Simulation summary

crystal, space group, method, remark, result
Pt2AuGe4, "C2/m, no. 12", r²SCAN, elastically unstable, density 11.3 g/cm³
platinum triiodide, "C2/c, no. 15", r2SCAN+rVV10, -, volume 33.2 Å³/atom